Calculated properties

Task: estimate the TM result for RhPd (P-3m1, No. 164).
Answer: calculated band gap Eg 0.0 eV

Task: estimate the DFT-r2SCAN result for TiRhGe (P63/mmc, No. 194).
Answer: enthalpy of formation -0.8 eV per atom

Task: estimate the TM result for substitutional Cu on the Al site in gamma-titanium aluminide (1 in every 16 substituted) (remark: doubtful: it includes the strain energy of another functional's geometry).
Answer: substitutional energy 0.8 eV

Q: What does DFT-PBEsol give for the (11-20) surface of HfV3In2C2 (P3m1) (6.1 Å film)?
A: The work function Φ is 3.8 eV.